DFT results

Q: What does RPBE//rev-vdW-DF2 give for the surface reaction MoO₂Cl₂(ads) + H(ads) → MoO₂Cl(ads) + HCl(ads) on Mo(321) bearing 10.8 preadsorbed H per nm² (periodic surface cell of 1.11 square nanometres) (remark: the layer rearranges into a higher form than its reference, and a lower one may exist; only an estimate, as no saddle converged; the clean surface's value is doubtful)?
A: The change in apparent activation energy relative to the clean surface, both measured from the gas phase is 1.69 eV.

Q: What does r2SCAN+rVV10//rev-vdW-DF2 give for the transfer of one hydrogen atom from (CH₃)₂NNH₂* to the surface, leaving CH₃N(CH₂)NH₂*, on Ru(0001) initially covered with 1.9 EtCp groups/nm² (periodic surface cell of 1.59 square nanometres) (remark: the same calculation in rev-vdW-DF2 missed its lab check on clean surfaces' barriers; the clean surface's cell may differ in width)?
A: The change in apparent activation energy relative to the clean surface, both measured from the gas phase is 0.93 eV.